Simulation summary

Within B3LYP-D4/C-PCM, the first intermediate in the aqueous cleavage of the Si-O bond of SiH(OSiH3)2-OSiH3 (a cluster model of hydrogen silsesquioxane) by HF with H3O⁺ (3 further explicit waters, etchant at 1 mol/L, its parts already together, associative path; at this point: adduct) is found to have a Si-O distance (bond to the leaving group) of 1.668 Å, a Si-F distance (new bond) of 1.699 Å and an angle between the new bond and the bond to the leaving group of 95 degrees.
the first intermediate in the aqueous cleavage of the Si-O bond of Si(OH)F2-OSi(OH)3 (a cluster model of SiO2) by water (helped by H3PO4) (3 further explicit waters, etchant at 1 mol/L, associative path; at this point: adduct) was studied in B3LYP-D4/C-PCM, where its Si-O distance (bond to the leaving group) equals 1.630 Å.
the second transition state in the aqueous cleavage of the Si-O bond of Si(OSiH3)3-OH (a cluster model of SiO2) by water (3 further explicit waters, in pure water, associative path; at this point: H transfer) was studied in B3LYP-D4/C-PCM, where its Si-O distance (bond to the leaving group) equals 1.676 Å and its magnitude of the imaginary frequency equals 370 cm-1.
the first transition state in the aqueous cleavage of the Si-O bond of Si(OH)3-OH by F⁻ with NH4⁺ (3 further explicit waters, etchant at 1 mol/L, its parts already together, associative path; at this point: Si-F forms) was studied in B3LYP-D4/C-PCM, where its Si-O distance (bond to the leaving group) equals 1.660 Å, its magnitude of the imaginary frequency equals 167 cm-1, its Si-F distance (forming bond) equals 2.316 Å and its angle between the forming bond and the bond to the leaving group equals 79 degrees.
Within ωB97X-D3(BJ), the transition state for Si(CH3)3(OCH3) + Si(NH2)(OSiH3)3 → Si(CH3)3(NHSi(OSiH3)3) + CH3OH in the gas phase (singlet path; second reactant: a molecular model of an amino group on oxide; surface modeled: silicon oxynitride) is found to have a Si-O distance (breaking bond) of 2.31 Å, a Si-O Mayer bond order (breaking bond) of 0.29, a H-N distance (breaking bond) of 1.02 Å, a H-N Mayer bond order (breaking bond) of 0.85, a Si-N distance (forming bond) of 1.90 Å and a Si-N Mayer bond order (forming bond) of 0.77.
Within B3LYP-D4/C-PCM, the third transition state in the aqueous cleavage of the Si-O bond of Si(OSi(OH)3)2F-OSi(OH)3 (a cluster model of SiO2) by acid hydrolysis with H3O⁺ (3 further explicit waters, etchant at 1 mol/L, associative path; at this point: Si-O breaks and H transfer) is found to have a Si-O distance (bond to the leaving group) of 1.953 Å and a magnitude of the imaginary frequency of 360 cm-1.
Within B3LYP-D4/C-PCM, the second intermediate in the aqueous cleavage of the Si-O bond of Si(OH)3-OSi(OH)3 (a cluster model of SiO2) by H2O2 (keeping its O-O bond) (3 further explicit waters, etchant at 1 mol/L, associative path; at this point: adduct) is found to have a Si-O distance (bond to the leaving group) of 1.903 Å.
Within B3LYP-D4/C-PCM, the second transition state in the aqueous cleavage of the Si-O bond of Si(OH)3-OSiH3 (a cluster model of SiO2) by water (helped by NH4⁺) (3 further explicit waters, etchant at 1 mol/L, associative path; at this point: H transfer) is found to have a Si-O distance (bond to the leaving group) of 1.862 Å and a magnitude of the imaginary frequency of 574 cm-1.
the third transition state in the aqueous cleavage of the Si-O bond of SiF3-OSi(CH3)3 (a cluster model of a silylated oxide or low-k film) by water (helped by H3PO4) (3 further explicit waters, etchant at 1 mol/L, associative path; at this point: H transfer) was studied in B3LYP-D4/C-PCM, where its Si-O distance (bond to the leaving group) equals 1.793 Å and its magnitude of the imaginary frequency equals 555 cm-1.
the third intermediate in the aqueous cleavage of the Si-O bond of SiF3-OSiH3 (a cluster model of SiO2) by HF with H3PO4 (3 further explicit waters, etchant at 1 mol/L, its parts already together, associative path; at this point: adduct) was studied in B3LYP-D4/C-PCM, where its Si-O distance (bond to the leaving group) equals 1.879 Å.
Within B3LYP-D4/C-PCM, the fourth intermediate in the aqueous cleavage of the Si-O bond of Si(OH)3-OGa(OH)2(H2O) (a cluster model of a silicate of Ga) by HF with H3O⁺ (3 further explicit waters, etchant at 1 mol/L, its parts already together, associative path; at this point: adduct) is found to have a Si-O distance (bond to the leaving group) of 1.829 Å, a Si-F distance (new bond) of 1.713 Å and an angle between the new bond and the bond to the leaving group of 178 degrees.
Within B3LYP-D4/C-PCM, the fourth transition state in the aqueous cleavage of the Si-O bond of Si(OH)F2-OSiH3 (a cluster model of SiO2) by HF2⁻ (3 further explicit waters, etchant at 1 mol/L, associative path; at this point: Si-O breaks) is found to have a Si-O distance (bond to the leaving group) of 2.781 Å and a magnitude of the imaginary frequency of 66 cm-1.
the third transition state in the aqueous cleavage of the Si-O bond of Si(OH)3-OH by HF2⁻ (3 further explicit waters, etchant at 1 mol/L, associative path; at this point: Si-O breaks) was studied in B3LYP-D4/C-PCM, where its Si-O distance (bond to the leaving group) equals 2.258 Å and its magnitude of the imaginary frequency equals 139 cm-1.
the first intermediate in the aqueous cleavage of the Si-O bond of SiF3-OSi(OH)3 (a cluster model of SiO2) by HF with HCl (3 further explicit waters, etchant at 1 mol/L, its parts already together, associative path; at this point: adduct) was studied in B3LYP-D4/C-PCM, where its Si-O distance (bond to the leaving group) equals 1.645 Å.
the intermediate in the aqueous cleavage of the Si-O bond of Si(OSiH3)(OH)2-OSiH3 (a cluster model of SiO2) by water (helped by NH3) (3 further explicit waters, etchant at 1 mol/L, associative path; at this point: adduct) was studied in B3LYP-D4/C-PCM, where its Si-O distance (bond to the leaving group) equals 1.801 Å.
the first intermediate in the aqueous cleavage of the Si-O bond of Si(OSiH3)F2-OSiH3 (a cluster model of SiO2) by HF with H3PO4 (3 further explicit waters, etchant at 1 mol/L, its parts already together, associative path; at this point: adduct) was studied in B3LYP-D4/C-PCM, where its Si-O distance (bond to the leaving group) equals 1.682 Å.
the second intermediate in the aqueous cleavage of the Si-O bond of Si(NH2)2(OH)-OSiH3 (a cluster model of silicon oxynitride) by HF (3 further explicit waters, etchant at 1 mol/L, associative path; at this point: adduct) was studied in B3LYP-D4/C-PCM, where its Si-O distance (bond to the leaving group) equals 1.669 Å.
the gas-phase reaction Si(CH3)3(N(CH3)2) + B(OH)(OSiH3)2 → Si(CH3)3(OB(OSiH3)2) + HN(CH3)2 (second reactant: a molecular model of boron's hydroxyl; surface modeled: silica) was studied in ωB97X-D3(BJ), where its Si-O distance (new bond in the first product) equals 1.68 Å, its Si-O Mayer bond order (new bond in the first product) equals 1.01, its Hirshfeld charge on the Si at the reaction site in the first product equals 0.46 e, its H-N distance (new bond in the second product) equals 1.01 Å and its H-N Mayer bond order (new bond in the second product) equals 0.98.
Within B3LYP-D4/C-PCM, the second intermediate in the aqueous cleavage of the Si-O bond of SiF3-OSiH3 (a cluster model of SiO2) by water (helped by H2PO4⁻) (3 further explicit waters, etchant at 1 mol/L, associative path; at this point: adduct) is found to have a Si-O distance (bond to the leaving group) of 1.672 Å.
Within B3LYP-D4/C-PCM, the third transition state in the aqueous cleavage of the Si-O bond of Si(OSiH3)F2-OSiH3 (a cluster model of SiO2) by HO2⁻ (keeping its O-O bond) (3 further explicit waters, etchant at 1 mol/L, associative path; at this point: 3 H transfers) is found to have a Si-O distance (bond to the leaving group) of 1.798 Å and a magnitude of the imaginary frequency of 618 cm-1.
the second transition state of attack by aqueous HF with H3O⁺ on the SiO2 model cluster Si(OH)3-OSiH3 (Si–O cleavage pathway) (3 further explicit waters, etchant at 1 mol/L, its parts already together, associative path; at this point: H transfer) was studied in B3LYP-D4/C-PCM, where its Si-O distance (bond to the leaving group) equals 1.827 Å and its magnitude of the imaginary frequency equals 512 cm-1.
the intermediate in the aqueous cleavage of the Si-O bond of SiH2(OH)-OSiH3 (a cluster model of hydrogen silsesquioxane) by HF2⁻ (3 further explicit waters, etchant at 1 mol/L, associative path; at this point: adduct) was studied in B3LYP-D4/C-PCM, where its Si-O distance (bond to the leaving group) equals 1.794 Å, its Si-F distance (new bond) equals 1.769 Å and its angle between the new bond and the bond to the leaving group equals 179 degrees.
transition state 2 of the aqueous-phase Si(OSiH3)2(OH)-OH + HF reaction (Si–O scission, cluster model of SiO2) (3 further explicit waters, etchant at 1 mol/L, associative path; at this point: 2 H transfers) was studied in B3LYP-D4/C-PCM, where its Si-O distance (bond to the leaving group) equals 1.779 Å and its magnitude of the imaginary frequency equals 424 cm-1.
the transition state in the aqueous cleavage of the Si-O bond of Si(CH3)3-OSiH3 (a cluster model of a low-k organosilicate) by H3PO4 (3 further explicit waters, etchant at 1 mol/L, direct path with no adduct; at this point: Si-O forms, Si-O breaks and 3 H transfers) was studied in B3LYP-D4/C-PCM, where its Si-O distance (bond to the leaving group) equals 1.882 Å, its magnitude of the imaginary frequency equals 544 cm-1, its Si-O distance (forming bond) equals 2.239 Å and its angle between the forming bond and the bond to the leaving group equals 178 degrees.